First-principles data

RuCp2 adsorbed on amorphous Si2N2O with 1.7 NH2, 3.4 OH and 3.4 NH per nm², coverage 0.85 per nm², intact / r2SCAN+rVV10 (remark: one small patch, and a learned potential made the glass; the surface is metastable, as it has a lower form) / shortest nonbonded Ru···H distance between adsorbate Ru and surface H 2.83 Å / largest change in ruthenium-carbon bond length on adsorption 0.016 Å
(2,4-dimethylpentadienyl)(ethylcyclopentadienyl)ruthenium adsorbed on amorphous SiO2 with 4.1 Si-CH3 per nm², coverage 0.69 per nm², intact / r2SCAN+rVV10 (remark: one small patch, and a learned potential made the glass) / shortest nonbonded Ru···H distance between adsorbate Ru and surface H 3.12 Å / largest change in ruthenium-carbon bond length on adsorption 0.022 Å
RuCp2 adsorbed on β-Si3N4(0001) with 6.0 OH and 6.0 NH per nm², coverage 0.67 per nm², intact / r2SCAN+rVV10 (remark: the surface is metastable, as it has a lower form) / shortest nonbonded Ru···H distance between adsorbate Ru and surface H 2.51 Å / largest change in ruthenium-carbon bond length on adsorption 0.028 Å
RuCpEt(CO)2 adsorbed on Si(100)-(2×1), with one H on each dimer atom, coverage 0.85 per nm², intact / r2SCAN+rVV10 / shortest nonbonded Ru···H distance between adsorbate Ru and surface H 3.24 Å / largest C-C bond length change upon adsorption 0.021 Å / largest change in ruthenium-carbon bond length on adsorption 0.013 Å